We ran DFT-r2SCAN on tetragonal LaAgZnGa2 (I-4m2) and found that its mean Bader basin volume V_Bader of La is 23.1 Å^3, its mean Bader basin volume V_Bader of Ag is 21.6 Å^3, its mean Bader basin volume V_Bader of Zn is 17.4 Å^3 and its mean Bader basin volume V_Bader of Ga is 19.7 Å^3.
When triclinic C16H16O14U (P-1) is calculated with r2SCAN+rVV10, the mean Bader basin volume V_Bader of U is 14.4 Å^3, the mean Bader basin volume V_Bader of H is 3.1 Å^3, the mean Bader basin volume V_Bader of C is 8.7 Å^3 and the mean Bader basin volume V_Bader of O is 16.4 Å^3.
When tetragonal Y2FeAl8 (P4/mmm) is calculated with DFT-r2SCAN, the mean Bader basin volume V_Bader of Y is 15.4 Å^3, the mean Bader basin volume V_Bader of Fe is 29.1 Å^3 and the mean Bader basin volume V_Bader of Al is 17.3 Å^3.
When monoclinic YZnAl (C2/m) is calculated with DFT-r2SCAN, the mean Bader basin volume V_Bader of Y is 16.9 Å^3, the mean Bader basin volume V_Bader of Zn is 23.5 Å^3 and the mean Bader basin volume V_Bader of Al is 20.9 Å^3.
When tetragonal LiCuI2 (I-42d) is calculated with r2SCAN+rVV10, the mean Bader basin volume V_Bader of Li is 4.0 Å^3, the mean Bader basin volume V_Bader of Cu is 16.9 Å^3 and the mean Bader basin volume V_Bader of I is 47.8 Å^3.
We ran r2SCAN+rVV10 on monoclinic BiScBr6 (C2) and found that its mean Bader basin volume V_Bader of Bi is 21.7 Å^3, its mean Bader basin volume V_Bader of Sc is 10.4 Å^3 and its mean Bader basin volume V_Bader of Br is 38.1 Å^3.
When cubic BaSr6Ca (Pm-3) is calculated with DFT-r2SCAN, the mean Bader basin volume V_Bader of Ba is 61.4 Å^3, the mean Bader basin volume V_Bader of Sr is 51.6 Å^3 and the mean Bader basin volume V_Bader of Ca is 77.4 Å^3.
When orthorhombic YbMgSi (Pnma) is calculated with DFT-r2SCAN, the mean Bader basin volume V_Bader of Yb is 18.2 Å^3, the mean Bader basin volume V_Bader of Mg is 7.2 Å^3 and the mean Bader basin volume V_Bader of Si is 40.0 Å^3.